Q: What does MGGAC give for indium niobate (InNbO4) (space group P2/c) (+2% biaxial strain in the (001) plane, other dimensions held)?
A: The hole mass (harmonic mean over directions) is 2.074 m_e.

Task: estimate the PBEsol result for Pb4MnSe2Te3 (space group I4mm) (remark: not the ground state; doubtful: the gap is so narrow that the bands may be inverted).
Answer: hole mass (harmonic mean over directions) 0.334 m_e

Q: What does r2SCAN+D4 give for C20F18 (space group C2)?
A: The hole mass (harmonic mean over directions) is 5.996 m_e.

Task: estimate the r²SCAN result for MgHg2ZnTe4 (space group P-4m2).
Answer: hole mass (harmonic mean over directions) 0.162 m_e, shear modulus (Hill average) 15.56 GPa, Young's modulus (Hill average) 41.50 GPa, elastic constant C11 67.23 GPa and elastic constant C12 22.50 GPa

Q: What does HSE06 give for cubic perovskite KTO (-1% biaxial strain in the (110) plane) (remark: doubtful)?
A: The hole mass (harmonic mean over directions) is 1.410 m_e.

Task: estimate the rSCAN result for Ca3SeTe2 (space group P-3m1).
Answer: hole mass (harmonic mean over directions) 0.383 m_e

Task: estimate the r²SCAN result for NaAlSTe (space group I212121) (remark: doubtful).
Answer: hole mass (harmonic mean over directions) 1.197 m_e

Q: What does SCAN give for InAl6BN8 (space group P3m1)?
A: The hole mass (harmonic mean over directions) is 0.795 m_e.

Q: What does r²SCAN give for TlHgSbBr6 (space group P312)?
A: The hole mass (harmonic mean over directions) is 2.140 m_e, the shear modulus (Hill average) is 4.11 GPa, the Young's modulus (Hill average) is 11.33 GPa, the elastic constant C11 is 28.46 GPa and the elastic constant C12 is 17.19 GPa.

Q: What does rVV10 give for carbon diselenide (CSe2) (space group Pnma)?
A: The hole mass (harmonic mean over directions) is 1.029 m_e.

Q: What does LDA give for Mg3Cd2HgTe6 (space group Cm)?
A: The hole mass (harmonic mean over directions) is 0.265 m_e.

Task: estimate the PBEsol result for Na2LaYS4 (space group P2/m).
Answer: hole mass (harmonic mean over directions) 0.667 m_e